SevenNet-l3i5 (machine-learned potential) predicts that Nb2WVO8 [Cmm2, No. 35] (remark: not the ground state; doubtful: it relaxed to a cell whose proportions differ from the given one's by over 8%) has a bulk modulus of 175 GPa.
SevenNet-l3i5 (machine-learned potential) gives SrCaMo2O8 [I-4] a bulk modulus of 66 GPa.
PET-OMat-S (machine-learned potential) gives InGaAlN3 [P2_1, No. 4] a bulk modulus of 157 GPa.
MACE-MPA-0+D3(BJ) (machine-learned potential) predicts that Ba2Sr2HfZr3O12 [P-1, No. 2] has a bulk modulus of 153 GPa.
SevenNet-0+D3(BJ) (machine-learned potential) predicts that InGa5Te6 [Cm] has a bulk modulus of 25 GPa.
DFT-PBEsol gives Co2PtNi [Pmmm, No. 47] a bulk modulus of 244 GPa.
DFT-PBEsol gives Ti2Co2NiSi4 [P3m1] a bulk modulus of 167 GPa.
PET-MAD-S 1.6 (machine-learned potential) predicts that TaNbGa6 [C2/m, No. 12] has a bulk modulus of 113 GPa.